K3CoF6 (Fm-3m): theory against experiment

Lattice constant a. Calculations give 8.726 Å with PBEsol. Experiment gives 8.55 Å (cubic).

Density. Calculations give 3.07 g/cm³ with r2SCAN, 2.9 g/cm³ with PBE+U, 2.901 g/cm³ with PBEsol and 3.06 g/cm³ with r2SCAN+U. Experiment gives 3.11 g/cm³ (cubic).